Computed values

Q: What does r2SCAN meta-GGA give for Ti17Sn (space group Pmmm, no. 47) (intermediate pair configuration)?
A: The average DOS within approximately ±0.4 eV of the Fermi level is 1.025 states/eV per atom and the E_int of the pair (< 0 for attraction) is -0.001 eV.

Task: estimate the OFR2 result for CaCr2B6 (space group Immm, no. 71).
Answer: average DOS within approximately ±0.4 eV of the Fermi level 0.439 states/eV per atom

Q: What does v2-sregTM give for an Ag substitutional on Cu in Cu3Ge (space group P6_3/mmc, no. 194) (substituted fraction x = 1/18)?
A: The average DOS within approximately ±0.4 eV of the Fermi level is 0.274 states/eV per atom.

Task: estimate the HSE06 hybrid DFT result for an Y substitutional on La in T′-La2CuO4 (space group I4/mmm, no. 139) (substituted fraction x = 1/10).
Answer: average DOS within approximately ±0.4 eV of the Fermi level 0.092 states/eV per atom

Task: estimate the r2SCAN meta-GGA result for a Cd substitutional on Pd (site 2 of 3) in Pd3Cu3In2 (space group Pmmm, no. 47) (substituted fraction x = 1/12).
Answer: average DOS within approximately ±0.4 eV of the Fermi level 0.343 states/eV per atom

Task: estimate the BEEF-vdW result for Cs2IrBr5 (space group P4/mmm).
Answer: average DOS within approximately ±0.4 eV of the Fermi level 0.707 states/eV per atom, electron spin polarization in an energy window around E_F -24.76 % and largest on-site spin moment 0.419 μB

Task: estimate the BEEF-vdW result for BaCaMg (space group I4mm, no. 107).
Answer: average DOS within approximately ±0.4 eV of the Fermi level 1.119 states/eV per atom

Q: What does DFT (PBEsol) give for a neutral vacancy on the Al sublattice in EuGa2Al2 (space group I4/mmm, no. 139) (25 atoms per supercell)?
A: The average DOS within approximately ±0.4 eV of the Fermi level is 1.165 states/eV per atom, the electron spin polarization in an energy window around E_F is 74.47 %, the total spin magnetic moment of the cell is 34.53 μB and the largest on-site spin moment is 6.796 μB.

Q: What does HSE06 hybrid DFT give for the neutral Sn self-interstitial in CuSnSb (space group P3m1, no. 156) (27 atoms per supercell)?
A: The average DOS within approximately ±0.4 eV of the Fermi level is 0.386 states/eV per atom.

Q: What does SCAN+rVV10 give for a neutral vacancy on the Al sublattice (site 1 of 2) in Ti2TaRu6Al3 (space group P-3m1, no. 164) (36 atoms per supercell)?
A: The average DOS within approximately ±0.4 eV of the Fermi level is 0.690 states/eV per atom.

Task: estimate the DFT-LDA result for a neutral Al-on-As antisite (site 1 of 2) in In2Al2NAs3 (space group Amm2) (32-atom cell).
Answer: average DOS within approximately ±0.4 eV of the Fermi level 0.189 states/eV per atom

Task: estimate the MS-PBEl result for neutral Sr on the Ca site (3-fold site) in Sr2Ca3Zn2 (space group P-1, no. 2) (35 atoms per supercell).
Answer: average DOS within approximately ±0.4 eV of the Fermi level 1.097 states/eV per atom

Q: What does OFR2 give for the neutral H interstitial in Zr3TiN4 (space group Cmmm, no. 65) (32 atoms per supercell)?
A: The average DOS within approximately ±0.4 eV of the Fermi level is 0.361 states/eV per atom.

Task: estimate the r2SCAN meta-GGA result for O substituting for C in HfZr2CN2 (space group I4/mmm) (1 in 5).
Answer: average DOS within approximately ±0.4 eV of the Fermi level 0.293 states/eV per atom

Task: estimate the SG4 result for Bi substituting for Sn (site 1 of 4) in Au3CuSn4 (space group P-3m1) (1 in 24).
Answer: average DOS within approximately ±0.4 eV of the Fermi level 0.365 states/eV per atom

Q: What does r2SCAN meta-GGA give for the neutral F interstitial in ZnIn5Te8 (space group C2, no. 5) (28 atoms per supercell)?
A: The average DOS within approximately ±0.4 eV of the Fermi level is 0.288 states/eV per atom.